{"compound": "reaction step from Zn(C2H5)2F* and MoF4* to Mo(C2H5)F4* and Zn(C2H5)F* on the Mo(110) facet", "method": "optB88-vdW//rev-vdW-DF2", "remark": "the same calculation in rev-vdW-DF2 missed its lab check; a bond is so stretched that an adsorbate may be little more than its pieces; the barrier may be far too high, as the path may not begin at the reactant's lowest pose; only an estimate, as no saddle converged", "E_TS − E_IS, with the reactants adsorbed separately as the initial state [eV]": 1.20}
{"compound": "the reaction cyclo[CCH(O)CHCHCHCH2]* + O* → cyclo[CCH(O)CHCHCHCH]* + OH* on Rh(211)", "method": "rev-vdW-DF2", "remark": "this method missed its lab check", "E_TS − E_IS, with the reactants adsorbed separately as the initial state [eV]": 1.36}